Computed values

At the DFT-HSE06 level, iron in an interstitial position (Feᵢ) in c-BN (remark: a lower state may be missing; this method missed its lab check on levels) shows a ZPL position for electron capture by a center of charge +2 of 3.45 eV, a lattice relaxation energy for electron capture by the +2 charge state of 0.64 eV, a mean phonon energy ħω for electron capture at q = +2 of 134 meV, a Huang–Rhys factor (lower bound) for electron capture in the +2 charge state of 4.8, a classical electron capture barrier for charge state +2 of 3.05 eV and a photoluminescence peak energy for radiative recombination of a conduction-band electron with the defect in charge state +2 of 2.80 eV.
According to LAK on r2SCAN geometries, a Ga atom (bonded to 6 O; 3.82 Å from the defect) at interstitial H (charge -1; as a hydroxyl; nearest metals Ga at 2.3 Å, Ga at 2.4 Å, Ga at 2.7 Å, Zn at 2.7 Å and Zn at 2.7 Å) in amorphous InGaZnO4 (remark: such values missed their lab check; a learned potential made the glass; the structure isn't a minimum in HSE06; it may ionize in a larger cell; metals trap two of the electrons, and in HSE06 such forms are almost never as stable as charge +1; includes a lasting rearrangement of the glass) has a C_Q (e²qQ/h) of ⁷¹Ga of -15.9 MHz.
According to DFT-PBEsol, Si substituting for Mo at the coincidence interface of tetragonal MoSi2(110) with Ru(0001) (one antisite atom per 1.24 nm², matched at 7:19 surface cells, rotated by 4.2°, Ru strained by 1.6% and 1.3%) (remark: not checked against measurements; an idealized interface, with no sites tried inside the Ru; a lower structure may exist; a lower, rearranged form isn't counted) has a ΔE_seg for the lowest-energy segregation site, bulk MoSi₂ substitutional reference (negative = attractive) of -3.69 eV.
According to a collision-limit estimate on ωB97M(2)//PBE0-D3(BJ), the gas-phase reaction Mo(thd)3 → Mo(thd)2 + thd (thd: 2,2,6,6-tetramethyl-3,5-heptanedionato) (remark: not checked against measurements) has a log10 k_∞ (s⁻¹), upper bound, 200 °C of -26.4, a log10 k_∞ (s⁻¹), upper bound, 300 °C of -18.0 and a log10 k_∞ (s⁻¹), upper bound, 400 °C of -12.0.
At the a collision-limit estimate on ωB97M-V//PBE0-D3(BJ) level, the gas-phase reaction CoCp(vtms)(CO) → CoCp(CO) + SiMe3(vinyl) (vtms: vinyltrimethylsilane) (remark: not checked against measurements; unsure, as CCSD(T) disagrees) shows a log10 k_∞ (s⁻¹), upper bound, 200 °C of 11.2 and a log10 k_∞ (s⁻¹), upper bound, 300 °C of 12.9.
According to r2SCAN+rVV10, the band of the symmetric C-H stretch of CH3 bonded to C (one mode per cell) at the reacting site after the step EtSH → SEt* + H* (EtSH dissociates at a bond to H) on clean Mo(110) (1.1 nm² cell) (remark: the product may have lower forms) has an average length of the stretching bonds of 1.093 Å and a k_∥ (Cartesian, interatomic, along the bond) of 29.8 eV/Å².
At the r2SCAN+rVV10 level, a vacuum-separated HfO₂ (1̄11) slab containing 6 cation layers and constructed from the monoclinic structure (space group P21/c) (bare, doped with 1 Al for Hf and 1 F for O per 44 Å² cell, dopants in the second cation layer) (remark: this method missed its lab check) shows a segregation energy relative to the film center (negative = favorable) of -0.272 eV per Al.
At the r2SCAN+rVV10 level, one Ir atom on a free-standing octahedral (1T) HfSe₂ monolayer missing one Se atom from its upper face (remark: not checked against measurements; may not be converged; leaving the opening costs more) shows an out-of-plane diffusion barrier across the sheet from the top side, from the landing site of 1.57 eV and a penetration barrier from below, relative to the landing site of 0.95 eV.
According to r2SCAN+rVV10, a 4-layer stack of MoSe2 in AbA CaC AcA CbC stacking (sites lettered from the bottom, anions in capitals) (remark: not checked against measurements) has a theoretical band-gap energy of 1.12 eV.
At the RPBE//rev-vdW-DF2 level, the splitting of adsorbed CH₃NH into adsorbed CH₃N and one hydrogen adatom on the silicon-terminated (101̄1) plane of hexagonal MoSi₂ shows an activation barrier relative to the adsorbed reactant of 1.30 eV.
At the DFT-r2SCAN level, As_Si at the (011) twin boundary in C54 TiSi₂ (one solute atom per 1.13 nm², with a the shortest axis and c the longest) (remark: not checked against measurements) shows a Rice-Wang change in work of separation per solute atom, solute at its most stable site on either fracture surface (negative if embrittling) of -1.04 eV, a ΔW_sep per unit area with the solute on its preferred fracture surface, at the most stable site of -0.15 J/m2 and an E(solute at its most stable site on either fracture surface) − E(solute substituted in bulk TiSi₂) of -1.05 eV.
At the r2SCAN with HSE06 band edges level, ruthenium in an interstitial position (Ruᵢ) in wurtzite BeO (remark: a lower state may be missing; an unsure finite-size correction; such peaks were too low in GaN) shows a vertical emission energy for radiative hole capture by the +1 state of 3.71 eV.